First-principles data

YPt₄Al₄ intermetallic (P6₃/mmc); DFT-PBEsol; density: 10.62 g/cm³; states at Fermi level: 0.37 per eV per atom
HfCoP (hafnium cobalt phosphide) (Pnma); DFT-PBE; energy of formation: -1.1 eV/atom
Hg₂Mn₂OF₆ (Fd3̄m); DFT-r2SCAN; calculated band gap: 0.0 eV
Te₂Cl (Pnma); r²SCAN+rVV10, quasi-harmonic to first order; mean linear thermal expansion at 300 K by r2SCAN: 22.4 10⁻⁶/K; mean Grüneisen parameter at 300 K by r2SCAN: 1.06; thermal pressure coefficient at 300 K by r2SCAN: 1.37 MPa/K
Cs3BaAsI2 (P-6m2); DFT-r2SCAN; energy of formation: -1.3 eV/atom
Sr₃TiVO₇ (strontium titanium vanadium oxide) (I4mm); r²SCAN+U; volume: 13 Å³/atom
IrTeI (Pmmn); r²SCAN+D4; volume: 29 Å³/atom
EuBe₂Si₂O₇ (C2); DFT-r2SCAN (remark: the magnetic order is undecided); net moment: 0.6 μB/atom
NiOs₂Ir₂ intermetallic (I4/mmm), compare: elements; RPBE; volume in RPBE: 13.96 Å³ per atom; formation energy in RPBE: 0.043 eV per atom; largest moment on an atom in RPBE: 0.27 μB
Li₃FeO₄ (lithium iron oxide) (Pmn2₁); DFT-PBE; calculated band gap: 0.4 eV
Cs2MgPt2Se4 (Fmmm); HSEsol; net moment: 0.0 μB/atom
Zn₂Ga intermetallic (P3̄m1); DFT-r2SCAN; volume: 16 Å³/atom
Na₂Au₃Al intermetallic (R3̄m); DFT-r2SCAN; energy of formation: -0.4 eV/atom
CsBePO4 (F-43m); DFT-HSE06; calculated least direct gap: 7.45 eV; density: 3.95 g/cm³; energy above competing phases: 73 meV/atom
Ca2AgBiS4 (Cmmm); DFT-r2SCAN; net moment: 0.0 μB/atom
K2Be3SiAs4 (Cm); r²SCAN+rVV10; density: 3.56 g/cm³; energy above competing phases: 15 meV/atom; cohesive energy: 3.50 eV/atom
ZrNCl (R3̄m); r²SCAN+D3; exfoliation energy: 17.2 meV/Å²
AgFeOBr₂ (Pca2₁); r²SCAN+U+rVV10; largest atomic moment: 3.69 μB; magnetisation: 0.00 T; size of the spin polarisation at Fermi level: 0.0 %; lead of parallel spins over the best other order: -170 meV per magnetic atom
ordered Na₀.₅Li₀.₅BF₄ (I4̄); DFT-r2SCAN; energy of formation: -3.1 eV/atom
Sc₂InCl₂F₅ (I4/mmm); r²SCAN+rVV10; energy of formation: -3.2 eV/atom
Ba₂Cr₂V₃O₉ (barium chromium vanadium oxide) (P4/mmm); DFT-PBE; energy of formation: -2.3 eV/atom
U₂Ru₃Pt₃ intermetallic (Pmmm); DFT-r2SCAN; net moment: 0.0 μB/atom
CePd3Al5 (Cmcm); DFT-r2SCAN (remark: the magnetic order is undecided); largest atomic moment: 1.07 μB; magnetisation: 0.08 T; size of the spin polarisation at Fermi level: 11 %
Rb₂Mn₃SnAs₄ (rubidium manganese tin arsenide) (C222), share: 15; HSE06 with 15% exact exchange; band gap by HSE06 with 15% exact exchange: 0.39 eV